At the GGA-PBEsol level, Ru2CoAl3 in P4/nmm shows a formation enthalpy of -0.63 eV per atom.

According to GGA-PBEsol, the bismuth niobium oxide BiNbO₄ in I4₁/a, no. 88 has a formation enthalpy of -2.16 eV per atom.

According to rMS-RPBEl, the hafnium molybdenum germanide HfMoGe in Pnma, no. 62 (remark: doubtful: it includes the strain energy of another functional's geometry) has a formation enthalpy of -0.60 eV per atom.

According to r2SCAN+SOC, the copper mercury tin sulfide Cu₂HgSnS₄ in Pmn2₁, no. 31 (remark: doubtful: it includes the strain energy of another functional's geometry) has a formation enthalpy of -0.41 eV per atom.

At the r2SCAN-L level, the strontium palladium silver arsenide SrPdAgAs₂ in P4/nmm, no. 129 (remark: doubtful: it includes the strain energy of another functional's geometry) shows a formation enthalpy of -0.65 eV per atom.

According to MACE-MPA-0 (machine-learned potential), intermetallic FeCo₄Ni₃ in R3m, no. 160 has a formation enthalpy of 0.03 eV per atom.

According to GGA-PBEsol, the cesium potassium cadmium phosphide Cs₂K₂CdP₂ in R3̄m, no. 166 has a formation enthalpy of -0.34 eV per atom.

At the MACE-MPA-0 (machine-learned potential) level, BaGeAs in P6̄m2, no. 187 shows a formation enthalpy of -0.65 eV per atom.

According to GGA-PBEsol, the cesium potassium chromium telluride Cs₂KCr₃Te₆ in C2/m, no. 12 has a formation enthalpy of -0.48 eV per atom.

According to r²SCAN, Sr₂Ni₄SiGe in P2₁/m, no. 11 has a formation enthalpy of -0.48 eV per atom.

At the GGA-PBEsol level, Sc2In2GaN5 in Immm shows a formation enthalpy of -0.72 eV per atom.

According to r²SCAN, intermetallic Ti₂Ni₂Sn in P4₂/mnm, no. 136 has a formation enthalpy of -0.50 eV per atom.

According to GGA-PBEsol, Nb2Ta2VAl in C2/m has a formation enthalpy of 0.00 eV per atom.

At the r2SCAN+rVV10 level, the titanium palladium germanide TiPdGe in P6₃mc, no. 186 (remark: doubtful: it includes the strain energy of another functional's geometry) shows a formation enthalpy of -0.68 eV per atom.

According to OFR2, intermetallic Hf₃TiPt₁₈In₂ in I4mm, no. 107 (remark: doubtful: it includes the strain energy of another functional's geometry) has a formation enthalpy of -0.87 eV per atom.

At the HSE level, intermetallic FeCo₄ in P6̄m2, no. 187 (remark: doubtful) shows a formation enthalpy of -0.02 eV per atom.

At the r2SCAN+SOC level, the gold silicide Au₄Si in I4̄2m, no. 121 (remark: doubtful: it includes the strain energy of another functional's geometry) shows a formation enthalpy of -0.02 eV per atom.

At the GGA-PBEsol level, Hf6PtSe2 in P-62m shows a formation enthalpy of -0.74 eV per atom.

At the r²SCAN level, Al₅GaP₅As in P1, no. 1 shows a formation enthalpy of -0.69 eV per atom.

At the HSE level, B8P6SbAs in Amm2 shows a formation enthalpy of -0.29 eV per atom.

According to PET-OMat-S (machine-learned potential), intermetallic TaNb₃Au₈ in Immm, no. 71 has a formation enthalpy of -0.14 eV per atom.

At the GGA-PBEsol level, intermetallic Cr₈Ru₅ in R3̄m, no. 166 shows a formation enthalpy of 0.10 eV per atom.

At the MACE-MPA-0 (machine-learned potential) level, the bismuth tantalum oxide BiTaO₄ in P1̄, no. 2 shows a formation enthalpy of -2.43 eV per atom.

According to HSE, Y₅Sc₃C₂N₂S₄ in Cm, no. 8 has a formation enthalpy of -1.76 eV per atom.